Calculated properties

Calculations on an O atom (neighbours Ga at 1.82 Å (which has 4 O), In at 2.05 Å (5 O), In at 2.25 Å (4 O); 3.21 Å from the defect) at an O vacancy holding one H (charge -1; as H on metal; the missing O was bonded to 2 In and 1 Ga; nearest metals In at 1.9 Å, Ga at 1.9 Å, In at 2.1 Å, Zn at 3.9 Å and Zn at 3.9 Å) in amorphous InGaZnO4 with a low mass density of 5.53 g cm⁻³ with r2SCAN meta-GGA (remark: such values missed their lab check; a learned potential made the glass; metals trap two of the electrons, and in HSE06 such forms are almost never as stable as charge +1) yield a ¹⁷O quadrupolar coupling constant C_Q of 4.09 MHz and an asymmetry ηQ of the quadrupole coupling tensor of 0.30.